DFT results

orthorhombic Cu2SiTe3 [Cmc21], temperature: 600, bands: hse06, carriers: holes, doping: 19 | AMSET without the carriers' screening of phonons (r2SCAN's bands fitted to HSE06's, with spin-orbit coupling) | S (AMSET, p = 10¹⁹ cm⁻³, T = 600 K): 343 uV/K | maximum p-type power factor at 600 K from AMSET: 37.7 μW/(cm K²) | doping-optimised p-type AMSET power factor along the most favourable axis at 600 K: 45.6 μW/(cm K²) | p-type power factor anisotropy at 600 K (AMSET, best-axis peak over worst-axis value at the same doping): 2.0 | figure of merit zT at 600 K and optimal hole doping, using an assumed value of κl: 1.19
tetragonal TaPO5 [P4/n], temperature: 300 | Boltzmann equation in PET-MAD, on a structure that the potential relaxed and DFT didn't | proportion of lattice thermal conductivity due to interband phonon tunnelling at room temperature (Boltzmann transport, machine-learned interatomic potential): 3.00 % | relative contribution of four-phonon processes to the scattering of heat-carrying modes at room temperature, from the Boltzmann transport equation with a machine-learned potential: 11.0 % | phonon MFP at 50% of cumulative κL at room temperature from the Boltzmann transport equation with an MLIP: 18.2 nm | κL along a at room temperature (MLIP, BTE): 8.05 W m⁻¹ K⁻¹ | lattice thermal conductivity κb at room temperature from BTE calculations with an ML potential: 8.05 W m⁻¹ K⁻¹ | phonon thermal conductivity along the c axis at room temperature from the BTE with an ML potential: 6.40 W m⁻¹ K⁻¹
TcN [F-43m] | HSE06 with spin-orbit coupling | ΔEg (smallest vertical gap minus band gap, HSE06 with SOC): 0.37 eV | HSE06 band gap reduction due to spin-orbit coupling: 0.08 eV
triclinic TiHf7O16 [P1] | hybrid DFT (HSE06) | density ρ: 9.73 g/cc | formation energy ΔEcp relative to the most competing phases: 46 meV/atom
rock-salt PbTe [Fm-3m], temperature: 600, bands: hse06, carriers: holes, doping: 19 | strained cells' stresses (r2SCAN+rVV10) | input longitudinal modulus for the AMSET calculation: 81 GPa
Sc2RuSn [Fm-3m] | DFT (r2SCAN) | magnetization M: 0.00 μB per atom
K3Ca2Mo2O8(AsO4) [C2/c] | DFT (r2SCAN) | volume per atom: 16.7 Å³ per atom
triclinic AlY2TeSeBr3Cl2 [P-1] | DFT (r2SCAN) | magnetization M: 0.00 μB per atom
orthorhombic gallium arsenate (GaAsO4) [Cmmm] | r2SCAN, quasi-harmonic to first order | r2SCAN-calculated average linear thermal expansivity at room temperature: 8.0 ppm/K | mean linear CTE (300–1000 K, r2SCAN): 9.7 ppm/K | thermodynamic Gruneisen parameter γth at room temperature from the r2SCAN meta-GGA: 1.54 | isochoric temperature derivative of pressure at room temperature from r2SCAN: 4.60 MPa/K
HgHfV2O8 [I-4], temperature: 300 | r2SCAN+U | r2SCAN+U Boltzmann-transport lattice thermal conductivity κl along the highest-κ direction at room temperature: 3.30 W m⁻¹ K⁻¹ | average lattice thermal conductivity of the isotopically pure crystal at room temperature (BTE, r2SCAN+U): 3.00 W m⁻¹ K⁻¹ | four-phonon contribution to the total scattering rate of heat-carrying phonons at room temperature (BTE, r2SCAN+U): 4.5 % | phonon mean free path at 50% cumulative lattice thermal conductivity at room temperature (BTE, r2SCAN+U): 13.1 nm | lattice thermal conductivity along the a axis at room temperature from the Boltzmann transport equation with r2SCAN+U: 3.30 W m⁻¹ K⁻¹ | lattice thermal conductivity along the b axis at room temperature (BTE, r2SCAN+U): 3.30 W m⁻¹ K⁻¹
Mg3HgSe4 [P-43m] | DFT (r2SCAN) | density ρ: 4.54 g/cc | formation energy ΔEcp relative to the most competing phases: 12 meV/atom | energy of cohesion: 3.12 eV/atom
Ag2NiGa2Te5 [C2], temperature: 300 | Boltzmann equation in r2SCAN (remark: without scattering by electrons or spins) | average lattice thermal conductivity at room temperature from the Boltzmann transport equation with r2SCAN: 1.34 W m⁻¹ K⁻¹ | lowest directional κL at room temperature (r2SCAN, phonon BTE): 1.15 W m⁻¹ K⁻¹ | highest-to-lowest directional ratio of lattice thermal conductivity κl at room temperature obtained by solving the BTE with r2SCAN force constants: 1.48
orthorhombic Al6PtPd2 [Immm] | DFT (r2SCAN) | minimum plasma frequency over polarization directions: 6.85 eV | principal plasma energy ratio ħω_p,mid/ħω_p,max: 0.95 | flat-surface absorptance averaged over the solar spectrum: 16 % | T_vis (daylight, 10 nm thick film): 57 % | LSPR quality factor −ε′/ε″ (λ = 532 nm): 3.66 | reflectance at 532 nm: 85 %
hexagonal Pt3K4S5 [P63/mcm] | DFT (r2SCAN) | bulk modulus B: 30 GPa
cubic Ni2CaSrH6 [Fm-3m] | phonons alone in PBEsol, at 300 K | electron MFP at room temperature: 46.3 nm
orthorhombic Zr7Hf5N16 [Amm2] | hybrid DFT (HSE06) | computed smallest valence-to-conduction band separation at the same k-point: 0.98 eV | density ρ: 8.67 g/cc | formation energy ΔEcp relative to the most competing phases: 26 meV/atom
hexagonal Re6CN [P-6m2] | DFT (r2SCAN) | shear modulus: 226 GPa | Young's modulus E: 571 GPa
Zr2Co2GeTe [R3m] | Meep, on r2SCAN with the gap of HSE06 | wire-grid polarisation extinction ratio for 365 nm light: 51.0 dB | wire-grid polarizer transmittance at 365 nm: 55 %
triclinic S2AsCl3 [P-1] | rev-vdW-DF2 | density ρ: 2.34 g/cc | formation energy ΔEcp relative to the most competing phases: 93 meV/atom
rhombohedral In2SbTe [R-3m] | DFT (r2SCAN) | shear modulus: 27 GPa | Young's modulus E: 70 GPa
C49 zirconium disilicide | DFT (r2SCAN) | magnetization M: 0.00 μB per atom
MoBe4C3 [P63/mmc] | DFT (r2SCAN) | shear modulus: 248 GPa | Young's modulus E: 560 GPa
tetragonal TaHfSc2CN3 [P4mm] | DFT (r2SCAN) | density ρ: 9.24 g/cc | formation energy ΔEcp relative to the most competing phases: 36 meV/atom | energy of cohesion: 7.30 eV/atom | N(EF): 0.17 per eV per atom
rhombohedral CdBiO3 [R3], wavelength: 430, thickness: 400, diameter: 20, bias: 0.8, gap: HSE06, bands: semilocal | AMSET (on r2SCAN's bands) | electron drift mobility in the photodiode: 6.4 cm² V⁻¹ s⁻¹ | μh (photodiode): 3.3 cm² V⁻¹ s⁻¹